| crystal | symmetry | theory | result |
|---|---|---|---|
| CaMg$_3$Au | P2$_1$/m | DFT-r2SCAN | Mg–Au nearest-neighbor distance 2.74 Å; Ca–Au nearest-neighbor distance 3.02 Å |
| Ba$_3$Ca$_2$Ge$_2$N$_6$ | C2/c | DFT-r2SCAN | conduction-band effective mass at 5° from the normal to the (001) plane 0.36 m_e; m$_e$* at 5° from a 0.42 m_e; electron effective mass along the b axis 0.44 m_e |
| BiCoSe$_2$ | R$\bar{3}$m | DFT-r2SCAN | N(E$_F$) including spin-orbit coupling 0.26 per eV per atom |
| Zr$_7$Ir$_2$Te$_2$ | Imm2 | DFT-r2SCAN | mean atoms-in-molecules (AIM) charge on Zr 1.24 e; mean atoms-in-molecules (AIM) charge on Ir -2.84 e; mean atoms-in-molecules (AIM) charge on Te -1.51 e |
| β-Li$_3$PO$_4$ | - | r²SCAN shifted to the HSE06 gap | photon energy at which the direct absorption coefficient reaches 1 μm⁻¹ 8.77 eV; theoretical absorption threshold measured from the band-gap energy 0.76 eV; photon energy at which the direct absorption coefficient reaches 10 μm⁻¹ 9.31 eV; absorption coefficient at 589 nm from direct transitions 0.00 per μm; ideal solar cell efficiency for a 0.5 μm thick absorber with direct absorption only 0.0 % |
| YRh$_4$CuSn$_2$ | R$\bar{3}$m | DFT-r2SCAN | number of 5s electrons per tin atom in filled states 1.3; centre of gravity of the occupied Sn 5s states with respect to the Fermi energy -8.64 eV; number of 5p electrons per tin atom in filled states 2.6; centre of gravity of the occupied Sn 5p states with respect to the Fermi energy -4.11 eV |
| In$_3$Sb | Pmmm | r²SCAN+rVV10 | volume 26.6 A^3/atom |
| ordered Hf$_{0.5}$Zr$_{0.5}$Si | Pmn2$_1$ | DFT-r2SCAN | optical absorption per unit volume of a small spherical particle in water between 400 and 700 nm 14 μm²/μm³; optical absorption per unit volume of a small spherical particle in water between 700 and 1350 nm 4.8 μm²/μm³ |